Crystal	Symmetry	System	Theory	Theoretical energy gap [eV]	expt.
trigonal UBi2O6	P-3m1	-	DSH	3.31	-
tetragonal Cu12Zn3Sn	P4/mmm	under an applied pressure of 8 GPa	PBEsol	0.00	-
scheelite-type zirconium germanate	-	-1.5% (001) biaxial strain	HSEsol	5.83	-
monoclinic YLuCl2Br4	C2	+0.75% (001) biaxial strain	r2SCANh	5.39	-
orthorhombic Pt3Al5	Cmmm	-	HISS	0.00	-
cubic TiRh7	Fm-3m	+2% (110) biaxial strain	r2SCAN+SOC	0.00	-
rock-salt niobium carbide	-	-1.6% (110) biaxial strain	PBEsol	0.00	unstrained NbC (NaCl type, Fm-3m): band gap 0 eV (a metal, no gap)
tetragonal Au5Cu3	I4mm	under an applied pressure of 2 GPa	HSE03	0.00	-
Nb2SnTe6	C2/m	-	MS2	0.00	-
hexagonal CaLaPt2Ni6B2	P6/mmm	-2% (0001) biaxial strain	r2SCAN	0.00	-
orthorhombic Ga5Al3N8	Amm2	-	r2SCAN	2.95	-
Zr3Ir2Cu	Cmmm	-3% uniaxial strain along [001]	PBEsol	0.00	-
orthorhombic Sr2Co2In	Immm	NSP calculation	HSE06	0.00	-
trigonal Hf2SnS5Se	P3m1	ε_biax = +3% in the (0001) plane, all other strains zero	HSE06+D3	1.57	-
rhombohedral Ag2TeCl6	R-3	R-3 ordering, 67% unlike pairs	HSE06+D3(BJ)	3.47	-
tetragonal ScPtCo2	P4/mmm	spiral order, spins rotating in 90° steps	HSE06	0.00	-